DFT results

Calculations on a (100)-oriented surface of tetragonal lithium iron arsenide (LiFeAs) (P4/nmm, No. 129) (3.8 Å film) with DFT-PBE yield a density of states within about 0.2 eV of the Fermi level of 0.545 states/eV per atom, a spin polarisation near the Fermi level of 24.14 % and a largest spin moment on one atom of 2.089 μB.
With DFT-PBE, we obtain for W2SSe3 (P2/m) (remark: doubtful) a mean electron mass of 0.47 electron masses.
With DFT-PBEsol, we obtain for orthorhombic ordered PdGe0.5Si0.5 (Pmc21, No. 26) an energy of formation of -0.55 eV per atom.
With DFT-PBEsol, we obtain for a two-dimensional crystal of tantalum disulfide (TaS2) a lattice constant a of 3.296 Å, a mean distance to the nearest neighbour of 2.460 Å, a height between the outermost atoms of 3.119 Å and a mean distance from Ta to its 6 nearest neighbours of 2.460 Å.
With PET-OMat-S (machine-learned potential), we obtain for a Na-on-Zr substitution (Na_Zr) in rhombohedral Zr2V3Fe (R-3m, No. 166) (1 in 8) a substitution energy of 3.59 eV.
Calculations on tetragonal Zr2SnSiO8 (I-4m2, No. 119) with DFT-PBE yield a static permittivity of 36.6.
With DFT-PBE, we obtain for a Si-on-P substitution (Si_P) (site 2 of 4) in monoclinic In3Ga2P4As (Cm, No. 8) (1 in 12) (remark: doubtful) a substitution energy of 1.36 eV.
With DFT-PBE, we obtain for a (101)-oriented surface of tetragonal bismuth oxytelluride (Bi2O2Te) (I4/mmm, No. 139) (7.7 Å film) an ionization potential of 4.17 eV.
Calculations on tetragonal Ba6GaBiO2 (P4/mmm, No. 123) with DFT-r2SCAN yield a volume of 32.4 Å³ per atom.
With PET-OMAD-S (machine-learned potential), we obtain for Cd5Se2Te3 (I-4m2) an energy of formation of -0.44 eV per atom.
With DFT-PBEsol, we obtain for a neutral Ta antisite on the Sc site (Ta_Sc) in monoclinic scandium tantalate (ScTaO4) (Pc, No. 7) (24-atom cell) a mean outward shift of the defect site's first shell of neighbours of -0.063 Å and a largest shift of a host atom of 0.138 Å.
With DFT-PBE, we obtain for a Zr-on-Sr substitution (Zr_Sr) in C14 SrMg2 (P63/mmc, No. 194) (8.33% Zr) a density of states within about 0.4 eV of the Fermi level of 0.797 states/eV per atom.